Simulation summary

revM11 run on Pb3MgS2Se2 [R3m, No. 160] finished: calculated lowest direct bandgap = 5.896 eV
r2SCAN meta-GGA run on BaIrGe [P4/nmm, No. 129], under biaxial strain of +1.5% in the (001) plane (remark: doubtful: it relaxed to a cell whose proportions differ from the given one's by over 8%) finished: average DOS within approximately ±0.2 eV of the Fermi level = 0.657 states/eV per atom, ΔE vs. the undeformed cell = 5.452 meV per atom, mean in-plane stress (negative in compression) = 1.925 GPa
WC run on Ga3BP4 [Amm2, No. 38] finished: hole effective mass mh* harmonically averaged over directions = 0.224 m₀
DFT-LDA run on Zr2Ta2Cu [I4/mmm] finished: ΔHf = -0.03 eV atom⁻¹